Calculated properties

monoclinic W3MoS5Te3 (#6), neutral S vacancy (site 5 of 5), 24-atom cell / rVV10 / total spin moment ms of the cell 0.096 Bohr magnetons / largest local magnetic moment (spin contribution) 0.059 Bohr magnetons
trigonal WMo3Se7Te (#156), Bi substituting for W, 1 in 4 / DSH (remark: doubtful) / total spin moment ms of the cell 1 Bohr magnetons
orthorhombic barium silicide, Tl substituting for Si (site 3 of 3), 1 in 16 / r²SCAN / total spin moment ms of the cell 1 Bohr magnetons / largest local magnetic moment (spin contribution) 0.121 Bohr magnetons
orthorhombic Mg3CdSn2O8 (#44), neutral Cd on the Sn site, 28-atom cell / PBEsol+SOC (remark: doubtful: the moment doesn't fit the electron count, so bands are partly filled on this k-mesh) / total spin moment ms of the cell 1.781 Bohr magnetons / largest local magnetic moment (spin contribution) 0.255 Bohr magnetons / largest orbital moment magnitude on any atom 0.021 Bohr magnetons